Computed values

KAgBr6 (space group P-1)
functional: r2SCAN+rVV10 shifted to the HSE06 gap
n(589 nm) at 54° from c: 1.77
index of refraction at 589 nm along a principal axis tilted 35° from b: 1.89
n(589 nm) at 37° from c: 4.00

Sr3Al2NpO9 (space group P-3m1)
functional: r2SCAN shifted to the HSE06 gap
refractive index for 589 nm light polarised normal to the c axis: 2.09
refractive index along the c axis at 589 nm: 2.15

Li4Y3BiS8 (space group R-3m)
functional: r2SCAN shifted to the HSE06 gap
refractive index for 589 nm light polarised normal to the c axis: 2.64
refractive index along the c axis at 589 nm: 2.51

KBr4 (space group P-1)
functional: r2SCAN+rVV10 shifted to the HSE06 gap
refractive index at 589 nm in a direction 37° from the a axis: 1.71
index of refraction at 589 nm along a principal axis tilted 29° from b: 2.79
n(589 nm) at 14° from c: 3.53

LiSmP4O12 (space group C2/c)
functional: r2SCAN shifted to the HSE06 gap
b-axis refractive index at 589 nm: 1.61
refractive index at 589 nm nearly normal to the bc plane: 1.61
n(589 nm) at 3° from c: 1.64

Bi2ScInO6 (space group R3)
functional: r2SCAN shifted to the HSE06 gap
refractive index for 589 nm light polarised normal to the c axis: 2.36
refractive index along the c axis at 589 nm: 2.30

Li2CaSnF8 (space group I-4)
functional: r2SCAN shifted to the HSE06 gap
refractive index for 589 nm light polarised normal to the c axis: 1.47
refractive index along the c axis at 589 nm: 1.48

Fr2VBr6 (space group I4/mmm)
functional: r2SCAN+U+rVV10 shifted to the HSE06 gap
refractive index for 589 nm light polarised normal to the c axis: 2.91
refractive index along the c axis at 589 nm: 2.78

Y3TaO7 (space group P1)
functional: r2SCAN shifted to the HSE06 gap
n(589 nm) at 17° from c: 1.97
index of refraction at 589 nm along a principal axis tilted 45° from b: 2.03
refractive index at 589 nm in a direction 10° from the a axis: 2.04

Cs2Eu(CO3)2 (space group R-3m)
functional: r2SCAN shifted to the HSE06 gap
refractive index for 589 nm light polarised normal to the c axis: 1.74
refractive index along the c axis at 589 nm: 1.61

RbC2AsO6 (space group C2/c)
functional: r2SCAN shifted to the HSE06 gap
b-axis refractive index at 589 nm: 1.56
n(589 nm) at 10° from c: 1.58
refractive index at 589 nm nearly normal to the bc plane: 1.76

X2-yttrium oxyorthosilicate
functional: r2SCAN shifted to the HSE06 gap
b-axis refractive index at 589 nm: 1.79
refractive index at 589 nm normal to the bc plane: 1.79
refractive index along the c axis at 589 nm: 1.81
measured: refractive index = 1.8 (at 420 nm, at emission peak wavelength)